{"compound": "Cs2TlAs(010) surface", "space_group": "Amm2", "system": "5.6 Å thick film", "method": "hybrid DFT (HSE06)", "surface energy [J/m²]": 0.14}
{"compound": "La3CSb", "space_group": "P63/mmc", "system": "(10-10) surface, 18.1 Å film", "method": "hybrid DFT (HSE06)", "remark": "doubtful: it includes the strain energy of another functional's geometry", "surface energy [J/m²]": 0.55}
{"compound": "In4S3Se3", "space_group": "C2", "system": "(100) surface, 9.8 Å film", "method": "TM", "remark": "doubtful: it includes the strain energy of another functional's geometry", "surface energy [J/m²]": 0.42}
{"compound": "Fe2Hf3Si4(010) surface", "space_group": "C2/m", "system": "7.8 Å thick film", "method": "hybrid DFT (HSE06)", "remark": "doubtful: it includes the strain energy of another functional's geometry", "surface energy [J/m²]": 1.43}
{"compound": "Ti3Al", "space_group": "I4/mmm", "system": "(100) surface, 5.9 Å film", "method": "DFT (r2SCAN)", "surface energy [J/m²]": 1.98}
{"compound": "CdZn3O4", "space_group": "I-42m", "system": "(100) surface, 7.0 Å film", "method": "DFT-PBEsol", "surface energy [J/m²]": 1.88}
{"compound": "Y3CoTe", "space_group": "P21/m", "system": "(010) surface, 7.8 Å film", "method": "DFT (r2SCAN)", "remark": "doubtful: it includes the strain energy of another functional's geometry", "surface energy [J/m²]": 1.02}
{"compound": "Nb2MoZn(110) surface", "space_group": "P4/mmm", "system": "11.5 Å thick film", "method": "rev-vdW-DF2", "remark": "doubtful: it includes the strain energy of another functional's geometry", "surface energy [J/m²]": 2.41}